Compound; Method; Energy relative to quartz [kJ/mol per T]
ATO-framework SiO2 at T = 362 K and P = 4 bar; PBE-D3(BJ); 8.5